3C-silicon carbide, Au diffusing interstitially, path: the lowest for long-range travel, charge +1 / DFT (r2SCAN) (remark: not checked against measurements) / ΔP_min, lowest principal value of the transition-state elastic dipole tensor less the orientational average of the ground-state one (P > 0 for expansion): -9.7 eV / intermediate principal value of the saddle-point elastic dipole tensor relative to the orientation-averaged ground state (positive = expansive): -4.2 eV / largest principal value of the saddle-point elastic dipole tensor relative to the orientationally averaged ground-state dipole tensor (positive for lattice expansion): 22.7 eV
hexagonal close-packed ruthenium, F diffusing interstitially, path: the lowest for long-range travel along one line / RPBE (remark: the same calculation in PBEsol missed its lab check) / ΔP_min, lowest principal value of the transition-state elastic dipole tensor less the orientational average of the ground-state one (P > 0 for expansion): -17.9 eV / intermediate principal value of the saddle-point elastic dipole tensor relative to the orientation-averaged ground state (positive = expansive): 7.7 eV / largest principal value of the saddle-point elastic dipole tensor relative to the orientationally averaged ground-state dipole tensor (positive for lattice expansion): 7.7 eV
diamond-cubic germanium (Fd-3m), Ni diffusing interstitially, path: the lowest for long-range travel, charge 0 / DFT (r2SCAN) (remark: an unconfirmed saddle; this method missed its lab check) / ΔP_min, lowest principal value of the transition-state elastic dipole tensor less the orientational average of the ground-state one (P > 0 for expansion): -2.4 eV / intermediate principal value of the saddle-point elastic dipole tensor relative to the orientation-averaged ground state (positive = expansive): -1.0 eV / largest principal value of the saddle-point elastic dipole tensor relative to the orientationally averaged ground-state dipole tensor (positive for lattice expansion): -0.1 eV
theta-alumina (C2/m), Ga diffusing interstitially, path: the lowest for long-range travel along one line, charge +1 / DFT-PBEsol (remark: a rival form or path lies close; not checked against measurements) / ΔP_min, lowest principal value of the transition-state elastic dipole tensor less the orientational average of the ground-state one (P > 0 for expansion): -11.0 eV / intermediate principal value of the saddle-point elastic dipole tensor relative to the orientation-averaged ground state (positive = expansive): -0.4 eV / largest principal value of the saddle-point elastic dipole tensor relative to the orientationally averaged ground-state dipole tensor (positive for lattice expansion): 6.2 eV
C54 titanium disilicide (Fddd), v(Ti)-mediated Sn(Ti) diffusion, path: the lowest for long-range travel along one line / DFT (r2SCAN) (remark: a rival form or path lies close; not checked against measurements) / ΔP_min, lowest principal value of the transition-state elastic dipole tensor less the orientational average of the ground-state one (P > 0 for expansion): 0.6 eV / intermediate principal value of the saddle-point elastic dipole tensor relative to the orientation-averaged ground state (positive = expansive): 8.6 eV / largest principal value of the saddle-point elastic dipole tensor relative to the orientationally averaged ground-state dipole tensor (positive for lattice expansion): 16.5 eV
wurtzite gallium nitride (P63mc), Au diffusing interstitially, path: the lowest for long-range travel within one plane, charge +1 / DFT-PBEsol (remark: not checked against measurements) / ΔP_min, lowest principal value of the transition-state elastic dipole tensor less the orientational average of the ground-state one (P > 0 for expansion): -7.4 eV / intermediate principal value of the saddle-point elastic dipole tensor relative to the orientation-averaged ground state (positive = expansive): -1.0 eV / largest principal value of the saddle-point elastic dipole tensor relative to the orientationally averaged ground-state dipole tensor (positive for lattice expansion): 12.2 eV
InGaZnO4 (P2/m), Pt migration by the interstitial mechanism, with its cations ordered, path: the lowest for long-range travel along one line, charge +2 / hybrid DFT (HSE06) (remark: a rival form or path lies close; not checked against measurements) / ΔP_min, lowest principal value of the transition-state elastic dipole tensor less the orientational average of the ground-state one (P > 0 for expansion): -4.9 eV / intermediate principal value of the saddle-point elastic dipole tensor relative to the orientation-averaged ground state (positive = expansive): 3.2 eV / largest principal value of the saddle-point elastic dipole tensor relative to the orientationally averaged ground-state dipole tensor (positive for lattice expansion): 6.8 eV
hexagonal lanthanum oxide (P-3m1), N diffusing interstitially, path: the lowest for long-range travel within one plane, charge -3 / DFT-PBEsol (remark: not checked against measurements) / ΔP_min, lowest principal value of the transition-state elastic dipole tensor less the orientational average of the ground-state one (P > 0 for expansion): 3.5 eV / intermediate principal value of the saddle-point elastic dipole tensor relative to the orientation-averaged ground state (positive = expansive): 10.9 eV / largest principal value of the saddle-point elastic dipole tensor relative to the orientationally averaged ground-state dipole tensor (positive for lattice expansion): 19.2 eV
monoclinic HfO2 (P21/c), Zr migration by the vacancy mechanism, path: the lowest for long-range travel along one line, on Hf's site, paired with a vacancy of Hf, charge -4 / DFT-PBEsol (remark: a rival form or path lies close; not checked against measurements) / ΔP_min, lowest principal value of the transition-state elastic dipole tensor less the orientational average of the ground-state one (P > 0 for expansion): -18.9 eV / intermediate principal value of the saddle-point elastic dipole tensor relative to the orientation-averaged ground state (positive = expansive): -1.0 eV / largest principal value of the saddle-point elastic dipole tensor relative to the orientationally averaged ground-state dipole tensor (positive for lattice expansion): 3.2 eV
wurtzite aluminum nitride, Ga diffusing interstitially, path: the lowest for long-range travel within one plane, charge +1 / DFT (r2SCAN) (remark: a rival form or path lies close; not checked against measurements) / ΔP_min, lowest principal value of the transition-state elastic dipole tensor less the orientational average of the ground-state one (P > 0 for expansion): -1.2 eV / intermediate principal value of the saddle-point elastic dipole tensor relative to the orientation-averaged ground state (positive = expansive): 2.0 eV / largest principal value of the saddle-point elastic dipole tensor relative to the orientationally averaged ground-state dipole tensor (positive for lattice expansion): 5.5 eV
hcp titanium, v(Ti)-mediated Ru(Ti) diffusion, path: the lowest for long-range travel / DFT (r2SCAN) (remark: a rival form or path lies close; the same calculation in PBEsol missed its lab check) / ΔP_min, lowest principal value of the transition-state elastic dipole tensor less the orientational average of the ground-state one (P > 0 for expansion): -3.6 eV / intermediate principal value of the saddle-point elastic dipole tensor relative to the orientation-averaged ground state (positive = expansive): 0.4 eV / largest principal value of the saddle-point elastic dipole tensor relative to the orientationally averaged ground-state dipole tensor (positive for lattice expansion): 3.0 eV
face-centered cubic iridium, H diffusing interstitially, path: the lowest for long-range travel / RPBE (remark: the same calculation in PBEsol missed its lab check) / ΔP_min, lowest principal value of the transition-state elastic dipole tensor less the orientational average of the ground-state one (P > 0 for expansion): -0.8 eV / intermediate principal value of the saddle-point elastic dipole tensor relative to the orientation-averaged ground state (positive = expansive): 4.3 eV / largest principal value of the saddle-point elastic dipole tensor relative to the orientationally averaged ground-state dipole tensor (positive for lattice expansion): 4.3 eV
zinc-blende aluminum arsenide, B diffusing interstitially, path: the lowest for long-range travel, charge +1 / DFT-PBEsol (remark: a rival form or path lies close; not checked against measurements) / ΔP_min, lowest principal value of the transition-state elastic dipole tensor less the orientational average of the ground-state one (P > 0 for expansion): -3.8 eV / intermediate principal value of the saddle-point elastic dipole tensor relative to the orientation-averaged ground state (positive = expansive): -3.1 eV / largest principal value of the saddle-point elastic dipole tensor relative to the orientationally averaged ground-state dipole tensor (positive for lattice expansion): -2.0 eV
cubic yttrium oxide, As diffusing interstitially, path: the lowest for long-range travel, charge -1 / DFT (r2SCAN) (remark: a rival form or path lies close; not checked against measurements) / ΔP_min, lowest principal value of the transition-state elastic dipole tensor less the orientational average of the ground-state one (P > 0 for expansion): -8.9 eV / intermediate principal value of the saddle-point elastic dipole tensor relative to the orientation-averaged ground state (positive = expansive): -1.5 eV / largest principal value of the saddle-point elastic dipole tensor relative to the orientationally averaged ground-state dipole tensor (positive for lattice expansion): 7.8 eV
ZB gallium arsenide, v(Ga)-mediated Y(Ga) diffusion, path: the lowest for long-range travel, charge -3 / DFT (r2SCAN) (remark: this method missed its lab check) / ΔP_min, lowest principal value of the transition-state elastic dipole tensor less the orientational average of the ground-state one (P > 0 for expansion): -6.5 eV / intermediate principal value of the saddle-point elastic dipole tensor relative to the orientation-averaged ground state (positive = expansive): 3.1 eV / largest principal value of the saddle-point elastic dipole tensor relative to the orientationally averaged ground-state dipole tensor (positive for lattice expansion): 4.8 eV
diamond cubic silicon, B diffusing interstitially, path: the lowest for long-range travel, charge -1 / hybrid DFT (HSE06) (remark: the same calculation in r2SCAN missed its lab check) / ΔP_min, lowest principal value of the transition-state elastic dipole tensor less the orientational average of the ground-state one (P > 0 for expansion): -6.0 eV / intermediate principal value of the saddle-point elastic dipole tensor relative to the orientation-averaged ground state (positive = expansive): 5.2 eV / largest principal value of the saddle-point elastic dipole tensor relative to the orientationally averaged ground-state dipole tensor (positive for lattice expansion): 11.0 eV
zinc-blende Si0.5Ge0.5 (F-43m), S diffusing interstitially, an ordered alloy, path: the lowest for long-range travel, charge 0 / DFT (r2SCAN) (remark: a rival form or path lies close; not checked against measurements) / ΔP_min, lowest principal value of the transition-state elastic dipole tensor less the orientational average of the ground-state one (P > 0 for expansion): -8.2 eV / intermediate principal value of the saddle-point elastic dipole tensor relative to the orientation-averaged ground state (positive = expansive): -2.7 eV / largest principal value of the saddle-point elastic dipole tensor relative to the orientationally averaged ground-state dipole tensor (positive for lattice expansion): 11.5 eV
beta-Si3N4 (P63/m), Ar migration by the interstitial mechanism, path: the lowest for long-range travel along one line, charge 0 / DFT-PBEsol (remark: not checked against measurements) / ΔP_min, lowest principal value of the transition-state elastic dipole tensor less the orientational average of the ground-state one (P > 0 for expansion): -0.8 eV / intermediate principal value of the saddle-point elastic dipole tensor relative to the orientation-averaged ground state (positive = expansive): 0.1 eV / largest principal value of the saddle-point elastic dipole tensor relative to the orientationally averaged ground-state dipole tensor (positive for lattice expansion): 0.1 eV
cubic carbon (Fd-3m), Cl diffusing interstitially, path: the lowest for long-range travel, charge +1 / DFT (r2SCAN) (remark: this method missed its lab check) / ΔP_min, lowest principal value of the transition-state elastic dipole tensor less the orientational average of the ground-state one (P > 0 for expansion): -24.9 eV / intermediate principal value of the saddle-point elastic dipole tensor relative to the orientation-averaged ground state (positive = expansive): -4.3 eV / largest principal value of the saddle-point elastic dipole tensor relative to the orientationally averaged ground-state dipole tensor (positive for lattice expansion): 29.1 eV
cubic boron nitride (F-43m), H diffusing interstitially, path: the lowest for long-range travel, charge +1 / DFT (r2SCAN) (remark: not checked against measurements) / ΔP_min, lowest principal value of the transition-state elastic dipole tensor less the orientational average of the ground-state one (P > 0 for expansion): -6.8 eV / intermediate principal value of the saddle-point elastic dipole tensor relative to the orientation-averaged ground state (positive = expansive): -4.0 eV / largest principal value of the saddle-point elastic dipole tensor relative to the orientationally averaged ground-state dipole tensor (positive for lattice expansion): -1.3 eV
monoclinic gallium oxide, Fe diffusing interstitially, path: the lowest for long-range travel along one line, charge +3 / DFT (r2SCAN) (remark: a rival form or path lies close; the supercell may bias an open shell's anisotropy; not checked against measurements) / ΔP_min, lowest principal value of the transition-state elastic dipole tensor less the orientational average of the ground-state one (P > 0 for expansion): -5.1 eV / intermediate principal value of the saddle-point elastic dipole tensor relative to the orientation-averaged ground state (positive = expansive): -2.0 eV / largest principal value of the saddle-point elastic dipole tensor relative to the orientationally averaged ground-state dipole tensor (positive for lattice expansion): 2.8 eV
zinc-blende gallium phosphide, Si diffusing interstitially, path: the lowest for long-range travel, charge 0 / DFT-PBEsol (remark: a rival form or path lies close; not checked against measurements) / ΔP_min, lowest principal value of the transition-state elastic dipole tensor less the orientational average of the ground-state one (P > 0 for expansion): -5.5 eV / intermediate principal value of the saddle-point elastic dipole tensor relative to the orientation-averaged ground state (positive = expansive): -2.1 eV / largest principal value of the saddle-point elastic dipole tensor relative to the orientationally averaged ground-state dipole tensor (positive for lattice expansion): 0.2 eV
bcc molybdenum, v(Mo)-mediated Pd(Mo) diffusion, path: the lowest for long-range travel / DFT-PBEsol (remark: this method missed its lab check) / ΔP_min, lowest principal value of the transition-state elastic dipole tensor less the orientational average of the ground-state one (P > 0 for expansion): -4.3 eV / intermediate principal value of the saddle-point elastic dipole tensor relative to the orientation-averaged ground state (positive = expansive): 1.2 eV / largest principal value of the saddle-point elastic dipole tensor relative to the orientationally averaged ground-state dipole tensor (positive for lattice expansion): 4.0 eV
wurtzite BeO (P63mc), H migration by the interstitial mechanism, path: the lowest for long-range travel within one plane, charge +1 / hybrid DFT (HSE06) (remark: a rival form or path lies close; not checked against measurements) / ΔP_min, lowest principal value of the transition-state elastic dipole tensor less the orientational average of the ground-state one (P > 0 for expansion): -5.3 eV / intermediate principal value of the saddle-point elastic dipole tensor relative to the orientation-averaged ground state (positive = expansive): -3.1 eV / largest principal value of the saddle-point elastic dipole tensor relative to the orientationally averaged ground-state dipole tensor (positive for lattice expansion): 1.5 eV
MnP-type nickel monosilicide (Pnma), O diffusing interstitially, path: the lowest for long-range travel along one line / DFT (r2SCAN) (remark: a rival form or path lies close; not checked against measurements) / ΔP_min, lowest principal value of the transition-state elastic dipole tensor less the orientational average of the ground-state one (P > 0 for expansion): -7.6 eV / intermediate principal value of the saddle-point elastic dipole tensor relative to the orientation-averaged ground state (positive = expansive): -1.0 eV / largest principal value of the saddle-point elastic dipole tensor relative to the orientationally averaged ground-state dipole tensor (positive for lattice expansion): 5.0 eV
fluorite-type CoSi2 (Fm-3m), W migration by the vacancy mechanism, path: the lowest for long-range travel, on Co's site, paired with a vacancy of Co / RPBE (remark: not checked against measurements) / ΔP_min, lowest principal value of the transition-state elastic dipole tensor less the orientational average of the ground-state one (P > 0 for expansion): -1.6 eV / intermediate principal value of the saddle-point elastic dipole tensor relative to the orientation-averaged ground state (positive = expansive): 7.6 eV / largest principal value of the saddle-point elastic dipole tensor relative to the orientationally averaged ground-state dipole tensor (positive for lattice expansion): 11.7 eV
bcc tungsten, H diffusing interstitially, path: the lowest for long-range travel / RPBE (remark: the same calculation in PBEsol missed its lab check) / ΔP_min, lowest principal value of the transition-state elastic dipole tensor less the orientational average of the ground-state one (P > 0 for expansion): -2.2 eV / intermediate principal value of the saddle-point elastic dipole tensor relative to the orientation-averaged ground state (positive = expansive): 0.4 eV / largest principal value of the saddle-point elastic dipole tensor relative to the orientationally averaged ground-state dipole tensor (positive for lattice expansion): 2.5 eV
zircon-type hafnium silicate, B diffusing interstitially, path: the lowest for long-range travel along one line, charge -1 / DFT (r2SCAN) (remark: a rival form or path lies close; not checked against measurements) / ΔP_min, lowest principal value of the transition-state elastic dipole tensor less the orientational average of the ground-state one (P > 0 for expansion): -23.4 eV / intermediate principal value of the saddle-point elastic dipole tensor relative to the orientation-averaged ground state (positive = expansive): -9.8 eV / largest principal value of the saddle-point elastic dipole tensor relative to the orientationally averaged ground-state dipole tensor (positive for lattice expansion): 0.4 eV
low quartz (silica), F diffusing interstitially, path: the lowest for long-range travel along one line, charge -1 / hybrid DFT (HSE06) (remark: a rival form or path lies close; not checked against measurements) / ΔP_min, lowest principal value of the transition-state elastic dipole tensor less the orientational average of the ground-state one (P > 0 for expansion): -6.1 eV / intermediate principal value of the saddle-point elastic dipole tensor relative to the orientation-averaged ground state (positive = expansive): -4.7 eV / largest principal value of the saddle-point elastic dipole tensor relative to the orientationally averaged ground-state dipole tensor (positive for lattice expansion): 5.1 eV
wurtzite ZnO (P63mc), F migration by the vacancy mechanism, path: the lowest for long-range travel within one plane, on O's site, paired with a vacancy of O, charge +1 / DFT (r2SCAN) (remark: a rival form or path lies close; not checked against measurements) / ΔP_min, lowest principal value of the transition-state elastic dipole tensor less the orientational average of the ground-state one (P > 0 for expansion): 8.4 eV / intermediate principal value of the saddle-point elastic dipole tensor relative to the orientation-averaged ground state (positive = expansive): 9.8 eV / largest principal value of the saddle-point elastic dipole tensor relative to the orientationally averaged ground-state dipole tensor (positive for lattice expansion): 15.4 eV
cubic silver (Fm-3m), v(Ag)-mediated Ru(Ag) diffusion, path: the lowest for long-range travel / RPBE (remark: a rival form or path lies close; the same calculation in PBEsol missed its lab check) / ΔP_min, lowest principal value of the transition-state elastic dipole tensor less the orientational average of the ground-state one (P > 0 for expansion): 0.2 eV / intermediate principal value of the saddle-point elastic dipole tensor relative to the orientation-averaged ground state (positive = expansive): 0.2 eV / largest principal value of the saddle-point elastic dipole tensor relative to the orientationally averaged ground-state dipole tensor (positive for lattice expansion): 6.3 eV
Cu (Fm-3m), Si migration by the vacancy mechanism, path: the lowest for long-range travel, on Cu's site, paired with a vacancy of Cu / DFT (r2SCAN) (remark: a rival form or path lies close; the same calculation in PBEsol missed its lab check) / ΔP_min, lowest principal value of the transition-state elastic dipole tensor less the orientational average of the ground-state one (P > 0 for expansion): -0.8 eV / intermediate principal value of the saddle-point elastic dipole tensor relative to the orientation-averaged ground state (positive = expansive): 1.4 eV / largest principal value of the saddle-point elastic dipole tensor relative to the orientationally averaged ground-state dipole tensor (positive for lattice expansion): 5.7 eV